Simulation summary

[PBEsol] SiHfO4 (space group P4/nbm, no. 125): a-axis length = 5.027 angstrom, lattice parameter c = 4.503 angstrom, volumetric mass density = 7.896 g cm⁻³, average nearest-neighbor distance = 1.756 angstrom, separation of the closest pair of atoms = 1.672 angstrom; vs measured: SiHfO4 (hafnon (zircon type), I41/amd): density = 6.97 g/cm³
[PET-OMat-S (machine-learned potential)] TiVGeSi3 (space group C222, no. 21): G_Hill = 111.9 GPa, modulus of elasticity (Hill average) = 268.7 GPa
[revPBE] Ga3AsSb2 (space group P3m1, no. 156) (remark: doubtful): electronic DOS in a window of about ±0.4 eV centered on the Fermi energy = 0.043 states/eV per atom
[HSE06@PBE] zinc-blende aluminum nitride: theoretical largest spacing between adjacent energy levels near the Fermi level = 4.586 eV, theoretical E_gap (HOMO-LUMO) = 4.586 eV; vs measured: band gap = 5.4 eV (zincblende, indirect)